{"formula": "RuCuAl4", "sg": "I422, no. 97", "case": "uniaxial strain ε = +1% along [110]", "xc": "PBE", "density of states within about 0.2 eV of the Fermi level [states/eV per atom]": 0.512, "energy relative to the unstrained cell [meV/atom]": 0.689, "uniaxial stress, positive in tension [GPa]": 1.490}
{"formula": "NbPtS4", "case": "nanosheet, biaxial in-plane strain ε = +4.8%", "xc": "GFN1-xTB (tight binding)", "remark": "doubtful: the average over energy may be far from the value at the Fermi level itself, and can even change the other way", "density of states within about 0.2 eV of the Fermi level [states/eV per atom]": 0.737}